Calculated properties

NbSn (space group #198), (201)-oriented surface
functional: r2SCAN
E<sub>surf</sub>: 1.39 J/m²

CoTe (space group #194)
functional: r²SCAN+rVV10
mass per unit volume: 8.45 g/cm3
cohesive energy: 3.81 eV per atom
DOS at E<sub>F</sub>: 0.307 per eV per atom
measured: density = 8.8 g/cm³ (hexagonal, 298 K)

Hf4Co2Cd5 (space group P2/m), interstitial P
functional: r2SCAN
remark: with one Cd atom pushed out of its site, with the framework broken
P binding energy (one added atom): 0.70 eV

HgO (space group I4/mmm)
functional: r2SCAN
modulus of rigidity: 12 GPa
elastic modulus: 36 GPa

Bi<sub>8</sub>Rh<sub>8</sub>O<sub>27</sub> (space group #160), V<sub>O</sub> (q = 0), O-rich
functional: r2SCAN
defect formation enthalpy ΔH<sub>f</sub>: 1.69 eV

ZrSnTe<sub>4</sub> (space group #36)
functional: r2SCAN
volume: 33.7 Å³/atom

GaOsO<sub>4</sub> (space group #109)
functional: r2SCAN
mass per unit volume: 8.57 g/cm3
signed distance to the hull of all other phases (positive above): 0 meV atom⁻¹
cohesive energy: 5.18 eV per atom

ZnGa<sub>2</sub>S<sub>4</sub> (space group #111)
functional: HSE06
computed minimum direct band gap: 3.24 eV
computed band gap in the presence of spin-orbit coupling: 3.21 eV

scheelite-type GdVO<sub>4</sub>
functional: r2SCAN
mass per unit volume: 6.18 g/cm3
signed distance to the hull of all other phases (positive above): 22 meV atom⁻¹
cohesive energy: 6.57 eV per atom
measured: GdVO4 (I41/amd): density = 5.47 g/cm³ (single crystal)

Zr3TaC2N2 (space group R-3m), (01-18) surface
functional: r2SCAN
remark: on (01−18), with the saddle 0.49 eV below the gas
r2SCAN activation energy for H<sub>2</sub>O dissociation from the gas phase: 0.00 eV

ThCu<sub>2</sub> (space group #191)
functional: r²SCAN, from the Fermi surface
average unscreened plasma frequency: 4.83 eV

CaZnBi<sub>2</sub> (space group #129)
functional: r²SCAN+rVV10
mass per unit volume: 8.02 g/cm3
cohesive energy: 2.70 eV per atom
DOS at E<sub>F</sub>: 0.20 per eV per atom

KInO<sub>2</sub> (space group #166)
functional: HSE06
computed minimum direct band gap: 3.95 eV

pyrochlore La<sub>2</sub>Ce<sub>2</sub>O<sub>7</sub>
functional: HSE06
computed minimum direct band gap: 4.14 eV
computed band gap in the presence of spin-orbit coupling: 4.09 eV
mass per unit volume: 6.43 g/cm3
signed distance to the hull of all other phases (positive above): 10 meV atom⁻¹

TlSmTe<sub>2</sub> (space group #166), start: r²SCAN
functional: G₀W₀@r²SCAN
remark: 4f levels left out
lowest direct QP gap from one-shot GW starting from r2SCAN: 2.37 eV
energy of the minimum direct gap above E<sub>g</sub> in r²SCAN-based G₀W₀: 0.94 eV

LaRhIn (space group #189)
functional: r2SCAN
volume: 23.2 Å³/atom

Ba<sub>2</sub>Y<sub>2</sub>O<sub>5</sub> (space group #12)
functional: r²SCAN (on a learned potential's structures, which DFT didn't relax again where its forces were small, with any size correction from that potential's own relaxations)
oxygen vacancy migration energy for three-dimensional diffusion: 1.37 eV

Ba3OTe2 (space group P4/nmm)
functional: r²SCAN+rVV10
ΔE<sub>f</sub>: -2.21 eV per atom

CdAu<sub>2</sub>GeTeSe<sub>3</sub> (space group #8), (111)-oriented surface
functional: r²SCAN+rVV10
E<sub>surf</sub>: 0.30 J/m²

Nb<sub>2</sub>Se<sub>2</sub>S (space group #11)
functional: r²SCAN+D4
modulus of rigidity: 46 GPa
elastic modulus: 117 GPa

Pb24Ti7SnO40 (space group P1)
functional: r²SCANh
computed band gap in the presence of spin-orbit coupling: 3.35 eV
mass per unit volume: 7.72 g/cm3
signed distance to the hull of all other phases (positive above): 45 meV atom⁻¹

Ca8La8Co7MnNb8O48 (space group P1)
functional: r²SCAN+U
computed bandgap energy: 2.34 eV

Sr<sub>4</sub>BiV<sub>6</sub>WO<sub>22</sub> (space group #1)
functional: r2SCAN
mass per unit volume: 4.91 g/cm3
signed distance to the hull of all other phases (positive above): 72 meV atom⁻¹
cohesive energy: 5.89 eV per atom

Cu2GeTe3 (space group Imm2), neutral Te vacancy
functional: r2SCAN
total magnetic moment difference (cell with one vacancy minus perfect cell): 0.00 Bohr magnetons

ordered Mg<sub>0.75</sub>Hg<sub>0.25</sub>O (space group #221), V<sub>O</sub> (q = 0), O-rich
functional: r2SCAN
defect formation enthalpy ΔH<sub>f</sub>: 0.87 eV

BaDy2Te4 (space group Pnma)
functional: r2SCAN
ΔE<sub>f</sub>: -1.84 eV per atom

NaInS<sub>2</sub> (space group #166), (10-14)-oriented surface
functional: HSE06, as a correction to r²SCAN+rVV10
IP (HSE06): 6.03 eV
HSE06 electron affinity of the most stable surface: 3.15 eV

ZnAl2SiN4 (space group I-42m)
functional: r²SCAN+rVV10
mass per unit volume: 4.11 g/cm3
signed distance to the hull of all other phases (positive above): 8 meV atom⁻¹
cohesive energy: 5.49 eV per atom

PdSO<sub>3</sub> (space group #12)
functional: r²SCAN+rVV10
magnetic moment: 0.00 Bohr magnetons per atom

Mg2ZnTe3 (space group Cc)
functional: r²SCAN+rVV10
mass per unit volume: 4.35 g/cm3
signed distance to the hull of all other phases (positive above): 14 meV atom⁻¹
cohesive energy: 2.99 eV per atom

SrHfGeO<sub>5</sub> (space group #15)
functional: evGW0
computed bandgap energy: 6.64 eV

Y6MnBi2 (space group P-62m), (11-20) surface
functional: RPBE
DFT-RPBE adsorption energy E<sub>ads</sub> of H: -0.94 eV
energy of adsorption of CH<sub>3</sub> (GGA-RPBE): -0.01 eV
ΔE(*H) − ΔE(*CH<sub>3</sub>) (GGA-RPBE): -0.93 eV